Calculated properties

When Cs2NaIrCl6 (Fm-3m) (+0.8% [110] uniaxial strain) is calculated with r2SCAN meta-GGA, the strain energy is 0.189 meV per atom and the axial stress under uniaxial loading (tensile positive) is 0.273 GPa.
We ran MACE-MPA-0 (machine-learned potential) on Sr4ZnCdBi4 (Cm) (+3.6% (001) biaxial strain, out-of-plane dimension fixed) and found that its strain energy is 18.68 meV per atom and its average in-plane stress (tensile positive) is 2.194 GPa.
When RbNaS (P4/nmm) (+1% uniaxial strain along [001], other dimensions held) is calculated with PET-MAD-S 1.6 (machine-learned potential), the strain energy is 0.309 meV per atom and the axial stress under uniaxial loading (tensile positive) is 0.351 GPa.
When AlBN2 (R3m) (applied [1-100]–[0001] shear of +2.25%) is calculated with r2SCAN meta-GGA, the strain energy is 1.746 meV per atom and the stress in shear is 3.078 GPa.
We ran rVV10 on InAlPAs (Pmm2) (+3% biaxial strain in the (001) plane) and found that its strain energy is 12.09 meV per atom and its average in-plane stress (tensile positive) is 2.511 GPa.
We ran PET-OMAD-S (machine-learned potential) on Y2O2Te (I4/mmm) (+1.6% (110) biaxial strain, out-of-plane dimension fixed) and found that its strain energy is 5.335 meV per atom and its average in-plane stress (tensile positive) is 2.715 GPa.
When GaAl2As3 (I-4m2) (-1% [001] uniaxial strain) is calculated with optPBE-vdW, the strain energy is 0.547 meV per atom and the axial stress under uniaxial loading (tensile positive) is -0.706 GPa.
When ZnCdSSe (Cm) ((001) biaxial strain, ε = -1%) is calculated with r2SCAN meta-GGA, the strain energy is 1.273 meV per atom and the average in-plane stress (tensile positive) is -0.859 GPa.
We ran DFT (PBEsol) on Zn2GeSiN4 (I-42m) (-1% [001] uniaxial strain) and found that its strain energy is 0.739 meV per atom and its axial stress under uniaxial loading (tensile positive) is -1.931 GPa.
We ran r2SCAN meta-GGA on Ga2AlN2P (Imm2) ((100) biaxial strain, ε = +1.5%) and found that its strain energy is 6.333 meV per atom and its average in-plane stress (tensile positive) is 4.941 GPa.
We ran PET-OMat-S (machine-learned potential) on alpha-Si3N4 (P31c) ((11-20) biaxial strain, ε = +4.5%) and found that its strain energy is 58.03 meV per atom and its average in-plane stress (tensile positive) is 18.49 GPa.
We ran r2SCAN meta-GGA on Zn3S2Se (R3m) ((0001) biaxial strain, ε = +3%) and found that its strain energy is 16.15 meV per atom and its average in-plane stress (tensile positive) is 4.109 GPa.
When Au3InSb2 (I4/mmm) (applied [100]–[001] shear of +3.6%) is calculated with SevenNet-l3i5 (machine-learned potential), the strain energy is 0.571 meV per atom and the stress in shear is 0.213 GPa.
When YInO3 (Pnma) ((010) biaxial strain, ε = +1.6%) is calculated with PET-OMat-S+D3(BJ) (machine-learned potential), the strain energy is 4.598 meV per atom and the average in-plane stress (tensile positive) is 3.401 GPa.
We ran r2SCAN+rVV10 on Cd4Zn3S5Te2 (R3m) (+1% (0001) biaxial strain, out-of-plane dimension fixed) and found that its strain energy is 1.910 meV per atom and its average in-plane stress (tensile positive) is 1.208 GPa.
When CaCd2Zn2Te5 (R3m) (-1.5% [0001] uniaxial strain) is calculated with r2SCAN meta-GGA, the strain energy is 1.412 meV per atom and the axial stress under uniaxial loading (tensile positive) is -0.877 GPa.
When HfZr2 (P6/mmm) (-0.5% biaxial strain in the (0001) plane) is calculated with SevenNet-l3i5 (machine-learned potential), the strain energy is 0.764 meV per atom and the average in-plane stress (tensile positive) is -1.089 GPa.
When hexagonal LiO ((0001) biaxial strain, ε = +1.6%) is calculated with DFT (PBEsol), the strain energy is 2.229 meV per atom and the average in-plane stress (tensile positive) is 3.444 GPa.
We ran r2SCAN+D4 on Ga5PAsSb3 (R3m) (+1.5% [11-20] uniaxial strain) and found that its strain energy is 1.471 meV per atom and its axial stress under uniaxial loading (tensile positive) is 1.295 GPa.
When Zn2CdHgS3Se (Amm2) ((100) biaxial strain, ε = +2.25%) is calculated with DFT-LDA, the strain energy is 7.819 meV per atom and the average in-plane stress (tensile positive) is 2.512 GPa.
We ran r2SCAN+D4 on chalcopyrite AgAlSe2 (I-42d) (+1% [100] uniaxial strain) and found that its strain energy is 0.270 meV per atom and its axial stress under uniaxial loading (tensile positive) is 0.360 GPa.
We ran r2SCAN meta-GGA on LaCu4In (F-43m) ((001) biaxial strain, ε = -2%) and found that its strain energy is 5.603 meV per atom and its average in-plane stress (tensile positive) is -2.701 GPa.
When SrCa3S4 (P4/mmm) (+0.75% [110] uniaxial strain) is calculated with BEEF-vdW, the strain energy is 0.397 meV per atom and the axial stress under uniaxial loading (tensile positive) is 0.761 GPa.
We ran optB88-vdW on LaYCu2S4 (P-3m1) (+0.75% biaxial strain in the (11-20) plane) and found that its strain energy is 1.133 meV per atom and its average in-plane stress (tensile positive) is 0.828 GPa.